DFT results

We ran r2SCAN+rVV10 on RbBiPo<sub>2</sub> (R-3m) and found that its mean Bader basin volume (Rb) is 31.1 Å³, its mean Bader basin volume (Bi) is 29.0 Å³ and its mean Bader basin volume (Po) is 51.7 Å³.
We ran r²SCAN on Sr<sub>2</sub>Au<sub>3</sub>Zn<sub>4</sub>In (P-4m2) and found that its reflectance (450 nm) is 66 %, its reflectance (550 nm) is 72 %, its reflectance (633 nm) is 73 % and its reflectance (650 nm) is 73 %.
We ran r2SCAN+U on BiFeSc<sub>2</sub>O<sub>6</sub> (R3) and found that its elastic constant (C15) is 12.7 GPa.
When Ca<sub>4</sub>AlSn<sub>8</sub> (Pmm2) is calculated with r²SCAN, the density is 5.21 g/cm³.
We ran HSE on Cs<sub>4</sub>(O<sub>2</sub>)<sub>6</sub>Br (Im-3) and found that its calculated band gap is 1.3 eV.
We ran r2SCAN + spin-orbit coupling on Na<sub>3</sub>BiHg<sub>2</sub>O<sub>6</sub> (C2/m) and found that its valence spin splitting is 0.00 meV, its valence spin splitting coefficient α is 0.00 eV Å, its conduction spin splitting is 0.00 meV and its conduction spin splitting coefficient α is 0.00 eV Å.
When InSnF<sub>7</sub> (P2<sub>1</sub>/c) is calculated with r²SCAN, the hydrostatic bulk modulus is 55.2 GPa.
When Ni<sub>12</sub>Sn<sub>3</sub>Bi (P4/mmm) is calculated with r²SCAN, the mean Bader charge (Ni) is -0.17 e, the mean Bader charge (Sn) is 0.57 e and the mean Bader charge (Bi) is 0.32 e.
When CaMgVF<sub>6</sub> (P-31c) is calculated with r2SCAN+U, the shear modulus is 34.1 GPa, the Young's modulus is 89.6 GPa, the Poisson ratio is 0.31, the density is 3.25 g/cm³, the hydrostatic bulk modulus is 77.9 GPa and the universal anisotropy index is 0.86.
When La<sub>3</sub>Ge<sub>2</sub>Cl (Immm) is calculated with r²SCAN, the wavelength (dip in reflectance) is 630 nm and the reflectance (dip in reflectance) is 34 %.
When Zr<sub>6</sub>Pt<sub>2</sub>P (P-62m) is calculated with r²SCAN, the mean Bader charge (Zr) is 1.18 e, the mean Bader charge (Pt) is -2.38 e and the mean Bader charge (P) is -2.29 e.
We ran r²SCAN on RbLiBaF4 (Cmcm) and found that its mean Bader charge (Rb) is 0.88 e, its mean Bader charge (Li) is 0.91 e, its mean Bader charge (Ba) is 1.70 e and its mean Bader charge (F) is -0.87 e.